compound, space group, functional, m_e* [m_0]
RbCsZnO2, "I4mm, #107", DFT-LDA, 0.49